DFT results

DFT (PBEsol) run on SrPdAl₃ [#107] finished: formation energy per atom = -0.53 eV per atom
DFT (r2SCAN) run on GaBAsSb [#25] finished: formation energy per atom = 0.10 eV per atom
DFT (PBEsol) run on In₆AlN₇ [#160] (remark: doubtful: two programs disagree under PBEsol) finished: formation energy per atom = -0.14 eV per atom
revTPSS run on CaMgS2 [Cmcm] finished: formation energy per atom = -1.81 eV per atom
hybrid DFT (HSE06) run on Sc₄InGaN₂ [#187] finished: formation energy per atom = -1.31 eV per atom
hybrid DFT (HSE06) run on WNb3Se4Te4 [P3m1] (remark: doubtful: it includes the strain energy of another functional's geometry) finished: formation energy per atom = -0.62 eV per atom
DFT (r2SCAN) run on InGaPSb [#9] finished: formation energy per atom = -0.31 eV per atom
DFT (r2SCAN) run on InGaP₂ [#166] finished: formation energy per atom = -0.27 eV per atom
WC run on LiHfPtGa [#216] finished: formation energy per atom = -0.82 eV per atom
r²SCAN-L run on CuAgCdSnS₂Se₂ [#1] finished: formation energy per atom = -0.44 eV per atom
DFT-LDA run on Zr4SbC2As [P-6m2] finished: formation energy per atom = -1.01 eV per atom
DFT (PBEsol) run on HfTi₃Ge₂ [#42] finished: formation energy per atom = -0.63 eV per atom
hybrid DFT (HSE06) run on SrAg₃AlGa [#194] finished: formation energy per atom = -0.23 eV per atom
hybrid DFT (HSE06) run on In₇AlP₈ [#216] finished: formation energy per atom = -0.37 eV per atom
vdW-DF2 run on Mo₂IrRh [#25] (remark: doubtful: it includes the strain energy of another functional's geometry) finished: formation energy per atom = -0.11 eV per atom
hybrid DFT (HSE06) run on Rb₄SnGe₃Sb₂Bi₂ [#8] finished: formation energy per atom = -0.24 eV per atom
hybrid DFT (HSE06) run on ScGe2SbS5 [Cm] finished: formation energy per atom = -0.71 eV per atom
revTPSS run on SrOs₂O₆ [#162] finished: formation energy per atom = -1.35 eV per atom
DFT (r2SCAN) run on B5N2P2As [R3m] finished: formation energy per atom = -0.14 eV per atom
DFT-LDA run on Sn2MoS2Se4 [P-3m1] (remark: doubtful: it includes the strain energy of another functional's geometry) finished: formation energy per atom = -0.33 eV per atom
r²SCAN+rVV10+SOC run on BiSb₃Se₂Te₄ [#160] (remark: doubtful: it includes the strain energy of another functional's geometry) finished: formation energy per atom = -0.20 eV per atom
DFT (r2SCAN) run on VAl [#8] finished: formation energy per atom = -0.23 eV per atom
hybrid DFT (HSE06) run on AlNb₂Mo₃ [#65] finished: formation energy per atom = -0.09 eV per atom
DFT (r2SCAN) run on Sr₂HfPtO₆ [#12] finished: formation energy per atom = -2.70 eV per atom
RPA@r²SCAN run on LiHfIrGe [#216] finished: formation energy per atom = -0.75 eV per atom
rVV10 run on NbMo₂In₉ [#69] (remark: doubtful: it includes the strain energy of another functional's geometry) finished: formation energy per atom = 0.30 eV per atom
rSCAN run on Ti₃TaNb₂W₃Al₃ [#35] (remark: doubtful: it includes the strain energy of another functional's geometry) finished: formation energy per atom = -0.25 eV per atom
rVV10 run on ZrNi₆P₄ [#187] finished: formation energy per atom = -0.55 eV per atom
hybrid DFT (HSE06) run on RuAl₇ [#65] finished: formation energy per atom = -0.21 eV per atom
SCAN+rVV10 run on Bi₂Sb₂SeSTe₄ [#10] finished: formation energy per atom = -0.19 eV per atom
DFT (r2SCAN) run on InGa3O6 [R-3] finished: formation energy per atom = -1.92 eV per atom
DFT (PBEsol) run on Mg₂SiGeAs₄ [#82] finished: formation energy per atom = -0.26 eV per atom